DFT results

Calculations on the gas-phase reaction e + SeI2 → SeI + I⁺ + 2e with B2GP-PLYP-D3(BJ)//ωB97X-D3(BJ) (remark: not checked against measurements) yield a thermochemical threshold energy at 0 K of 11.78 eV.
Calculations on e + ZnHBr → H + ZnBr+ + 2e (dissociative ionization, gas phase) with r2SCAN-D4//ωB97X-D3(BJ) (remark: not checked against measurements) yield a thermochemical threshold energy at 0 K of 12.16 eV.
Calculations on the gas-phase dissociative electron attachment e⁻ + SbCl2(NHMe) → SbCl2 + NHMe⁻ with PBE0-D3(BJ)//ωB97X-D3(BJ) (remark: not checked against measurements) yield a thermochemical threshold energy at 0 K of 2.26 eV.
With CCSD(T)//ωB97X-D3(BJ), we obtain for dissociative electron ionisation of an isolated BrCl molecule into Br⁺, neutral Cl and 2 outgoing electrons (remark: not checked against measurements) a thermochemical threshold energy at 0 K of 13.79 eV.
Calculations on the gas-phase dissociative electron attachment e⁻ + FeH(CO)4 → Fe(CO)4 + H⁻ with r2SCAN-D4//ωB97X-D3(BJ) (remark: not checked against measurements; the double hybrid and the other functionals disagree; a ground state's spin is unsure) yield a thermochemical threshold energy at 0 K of 1.91 eV.
Calculations on the gas-phase dissociative ionization e⁻ + GaF3(NCMe) → GaF3 + MeCN⁺ + 2 e⁻ (NCMe: acetonitrile) with ωB97M-V//ωB97X-D3(BJ) (remark: not checked against measurements) yield a thermochemical threshold energy at 0 K of 13.02 eV.
Calculations on the gas-phase dissociative ionization e⁻ + MnO2F → MnOF + O⁺ + 2 e⁻ with B2GP-PLYP-D3(BJ)//ωB97X-D3(BJ) (remark: not checked against measurements; a ground state's spin is unsure; spin-contaminated) yield a thermochemical threshold energy at 0 K of 17.63 eV.
Calculations on the gas-phase dissociative electron attachment e⁻ + SnH2(tBu) → SnH2⁻ + tBu with CCSD(T)//ωB97X-D3(BJ) (remark: not checked against measurements) yield a thermochemical threshold energy at 0 K of 0.23 eV.